Formula & Space group & System & Theory & Remark & Energy of formation [eV] \\
\hline
SrLaAuIn & F-43m & neutral vacancy on the In sublattice, 32-atom supercell, referenced to the pure elements & DFT-HSE06 & doubtful: it includes the strain energy of another functional's geometry & 0.73 \\